O-vacancy defect with H and F added, near the a-HfO2/a-InGaZn4O7 heterointerface, at a depth of 0.2 Å in amorphous HfO2 from interface 1 by TASK (remark: one site in one model; shallow levels aren't counted; includes a wider rearrangement of the stack) -> only stable charge state within the gap of amorphous InGaZn4O7 2 e